Calculated properties

Calculations on Ge on Sb's site in zinc-blende GaSb (space group F-43m) (with the pure elements as reservoirs) with r²SCAN+rVV10 with HSE06 band edges (remark: an unsure finite-size correction; not checked against measurements) yield a defect formation enthalpy with the Fermi energy at midgap of 0.34 eV and a thermodynamically stable charge state at EF = E_VBM + Eg/2 of -1 e.

With HSE06, we obtain for a substitutional tin impurity at the sulfur site in 2H-tungsten disulfide (atoms exchanged with reservoirs of the pure elements) (remark: not checked against measurements) a defect formation enthalpy with the Fermi energy at midgap of 3.68 eV, a thermodynamically stable charge state at EF = E_VBM + Eg/2 of -1 e, a charge-state 0 formation energy (EF at the VB maximum) of 3.84 eV, a charge-state -1 formation energy (EF at the VB maximum) of 4.47 eV and a charge-state -2 formation energy (EF at the VB maximum) of 5.59 eV.

Calculations on a substitutional oxygen impurity at the tellurium site in hexagonal molybdenum ditelluride (atoms exchanged with reservoirs of the pure elements) with r²SCAN+rVV10 with HSE06 band edges (remark: not checked against measurements) yield a defect formation enthalpy with the Fermi energy at midgap of -1.61 eV and a thermodynamically stable charge state at EF = E_VBM + Eg/2 of 0.00 e.

With r²SCAN with HSE06 band edges, we obtain for an interstitial hydrogen atom in yttrium aluminum nitride YAl3N4 (space group Cm) (chemically ordered alloy, elemental reservoirs (Δμi = 0 for all species)) (remark: a lower state may be missing; not checked against measurements) a defect formation enthalpy with the Fermi energy at midgap of -0.60 eV and a thermodynamically stable charge state at EF = E_VBM + Eg/2 of 1 e.

Calculations on a substitutional yttrium impurity at the arsenic site in monoclinic arsenic selenide (space group P2_1/c) (4e site, 3 × Se at avg. 2.42 Å, all Δμ = 0 vs. the pure elements) with r²SCAN+rVV10 with HSE06 band edges (remark: not converged with the cell's size; not checked against measurements) yield a defect formation enthalpy with the Fermi energy at midgap of -3.95 eV and a thermodynamically stable charge state at EF = E_VBM + Eg/2 of 0.00 e.

Calculations on Nb on In's site in zinc-blende InP (space group F-43m) (with the pure elements as reservoirs) with r²SCAN+rVV10 with HSE06 band edges (remark: not checked against measurements) yield a defect formation enthalpy with the Fermi energy at midgap of 0.99 eV and a thermodynamically stable charge state at EF = E_VBM + Eg/2 of 0.00 e.

Calculations on an interstitial molybdenum atom in B-tantala (space group C2/c) (atoms exchanged with reservoirs of the pure elements) with rev-vdW-DF2 with HSE06 band edges (remark: a lower state may be missing; an unsure finite-size correction; not checked against measurements) yield a defect formation enthalpy with the Fermi energy at midgap of -1.03 eV and a thermodynamically stable charge state at EF = E_VBM + Eg/2 of 5 e.

With r²SCAN+rVV10 with HSE06 band edges, we obtain for a substitutional phosphorus impurity at the germanium site in cristobalite-like germanium diselenide (space group I-42d) (atoms exchanged with reservoirs of the pure elements) (remark: not checked against measurements) a defect formation enthalpy with the Fermi energy at midgap of 1.27 eV and a thermodynamically stable charge state at EF = E_VBM + Eg/2 of 1 e.

With r²SCAN with HSE06 band edges, we obtain for an interstitial sodium atom in zinc-blende boron phosphide (atoms exchanged with reservoirs of the pure elements) (remark: a lower state may be missing; not checked against measurements) a defect formation enthalpy with the Fermi energy at midgap of 5.21 eV and a thermodynamically stable charge state at EF = E_VBM + Eg/2 of 1 e.

Calculations on a substitutional cobalt impurity at the lead site in tetragonal perovskite PTO (atoms exchanged with reservoirs of the pure elements) with HSE06 (remark: a hybrid suits this metal reservoir poorly; not checked against measurements) yield a defect formation enthalpy with the Fermi energy at midgap of -0.16 eV, a thermodynamically stable charge state at EF = E_VBM + Eg/2 of 0.00 e, a charge-state +1 formation energy (EF at the VB maximum) of -1.08 eV, a charge-state 0 formation energy (EF at the VB maximum) of -0.16 eV and a charge-state -1 formation energy (EF at the VB maximum) of 2.75 eV.

With rev-vdW-DF2 with HSE06 band edges, we obtain for an interstitial silver atom in anatase titanium dioxide (atoms exchanged with reservoirs of the pure elements) (remark: a lower state may be missing; not checked against measurements) a defect formation enthalpy with the Fermi energy at midgap of 1.81 eV and a thermodynamically stable charge state at EF = E_VBM + Eg/2 of 2 e.

Calculations on a substitutional sulfur impurity at the antimony site in aluminum antimonide (AlSb) (atoms exchanged with reservoirs of the pure elements) with rev-vdW-DF2 with HSE06 band edges (remark: not checked against measurements) yield a defect formation enthalpy with the Fermi energy at midgap of -0.61 eV and a thermodynamically stable charge state at EF = E_VBM + Eg/2 of 1 e.

With HSE06, we obtain for a substitutional iridium impurity at the zirconium site in zirconium dioxide (ZrO2) (space group P4_2/nmc) (atoms exchanged with reservoirs of the pure elements) (remark: a hybrid suits this metal reservoir poorly; not checked against measurements) a defect formation enthalpy with the Fermi energy at midgap of 10.12 eV, a thermodynamically stable charge state at EF = E_VBM + Eg/2 of 0.00 e, a charge-state +6 formation energy (EF at the VB maximum) of 0.90 eV, a charge-state +2 formation energy (EF at the VB maximum) of 6.20 eV, a charge-state +1 formation energy (EF at the VB maximum) of 7.91 eV and a charge-state 0 formation energy (EF at the VB maximum) of 10.12 eV.

With r²SCAN+rVV10 with HSE06 band edges, we obtain for a substitutional niobium impurity at the boron site in h-boron nitride (atoms exchanged with reservoirs of the pure elements) (remark: not converged with the cell's size; not checked against measurements) a defect formation enthalpy with the Fermi energy at midgap of 5.66 eV and a thermodynamically stable charge state at EF = E_VBM + Eg/2 of 1 e.

Calculations on substitutional bromine in trigonal tellurium (atoms exchanged with reservoirs of the pure elements) with rev-vdW-DF2 with HSE06 band edges (remark: an unsure finite-size correction; not checked against measurements) yield a defect formation enthalpy with the Fermi energy at midgap of -0.01 eV and a thermodynamically stable charge state at EF = E_VBM + Eg/2 of 1 e.

With rev-vdW-DF2 with HSE06 band edges, we obtain for a substitutional calcium impurity at the molybdenum site in 2H-molybdenum disulphide (space group P6_3/mmc) (atoms exchanged with reservoirs of the pure elements) (remark: not checked against measurements) a defect formation enthalpy with the Fermi energy at midgap of 2.21 eV and a thermodynamically stable charge state at EF = E_VBM + Eg/2 of -2 e.

Calculations on a substitutional tantalum impurity at the aluminum site in ordered Sc0.125Al0.875N (space group Cm) (atomically ordered alloy, substitution at the 2a Wyckoff site, 4 neighbouring N atoms, average site–N distance 1.91 Å, atoms exchanged with the pure elements) with HSE06 (remark: a hybrid suits this metal reservoir poorly; not checked against measurements) yield a defect formation enthalpy with the Fermi energy at midgap of 1.82 eV, a thermodynamically stable charge state at EF = E_VBM + Eg/2 of 2 e, a charge-state +2 formation energy (EF at the VB maximum) of -3.56 eV, a charge-state +1 formation energy (EF at the VB maximum) of -0.27 eV, a charge-state 0 formation energy (EF at the VB maximum) of 3.66 eV and a charge-state -1 formation energy (EF at the VB maximum) of 8.33 eV.

Calculations on a substitutional molybdenum impurity at the cerium site in ceria (cerium dioxide) (space group Fm-3m) (atoms exchanged with reservoirs of the pure elements) with rev-vdW-DF2 with HSE06 band edges (remark: not checked against measurements) yield a defect formation enthalpy with the Fermi energy at midgap of 4.34 eV and a thermodynamically stable charge state at EF = E_VBM + Eg/2 of 2 e.

With r²SCAN with HSE06 band edges, we obtain for an interstitial manganese atom in 4H-silicon carbide (space group P6_3mc) (atoms exchanged with reservoirs of the pure elements) (remark: a lower state may be missing; not checked against measurements) a defect formation enthalpy with the Fermi energy at midgap of 5.00 eV and a thermodynamically stable charge state at EF = E_VBM + Eg/2 of 1 e.

With r²SCAN+rVV10 with HSE06 band edges, we obtain for F on Se's site in γ-InSe (space group R3m) (on the 3a site with 3 In neighbours at a mean 2.65 Å, with the pure elements as reservoirs) (remark: not checked against measurements) a defect formation enthalpy with the Fermi energy at midgap of -1.38 eV and a thermodynamically stable charge state at EF = E_VBM + Eg/2 of 1 e.

Calculations on a substitutional chlorine impurity at the nitrogen site in ordered Ga0.125Al0.875N (space group Cm) (ordered alloy, Wyckoff 4b, NN: 3 Al + 1 Ga, d_avg = 1.90 Å, Δμi = 0 vs. pure elements) with r²SCAN with HSE06 band edges (remark: a lower state may be missing; not converged with the cell's size; not checked against measurements) yield a defect formation enthalpy with the Fermi energy at midgap of 3.29 eV and a thermodynamically stable charge state at EF = E_VBM + Eg/2 of 2 e.

Calculations on As on Ta's site in ferroelectric LiTaO3 (space group R3c) (with the pure elements as reservoirs) with r²SCAN with HSE06 band edges (remark: not checked against measurements) yield a defect formation enthalpy with the Fermi energy at midgap of 7.05 eV and a thermodynamically stable charge state at EF = E_VBM + Eg/2 of 0.00 e.

Calculations on a substitutional oxygen impurity at the arsenic site in gallium arsenide (GaAs) (atoms exchanged with reservoirs of the pure elements) with rev-vdW-DF2 with HSE06 band edges (remark: not checked against measurements) yield a defect formation enthalpy with the Fermi energy at midgap of -0.68 eV and a thermodynamically stable charge state at EF = E_VBM + Eg/2 of 0.00 e.

With HSE06, we obtain for an interstitial iron atom in ordered In0.125Al0.875N (space group Cm) (chemically ordered alloy, elemental reservoirs (Δμi = 0 for all species)) (remark: a lower state may be missing; a hybrid suits this metal reservoir poorly; not checked against measurements) a defect formation enthalpy with the Fermi energy at midgap of 4.37 eV, a thermodynamically stable charge state at EF = E_VBM + Eg/2 of 1 e, a charge-state +3 formation energy (EF at the VB maximum) of -0.50 eV, a charge-state +2 formation energy (EF at the VB maximum) of -0.01 eV, a charge-state +1 formation energy (EF at the VB maximum) of 2.09 eV and a charge-state 0 formation energy (EF at the VB maximum) of 5.82 eV.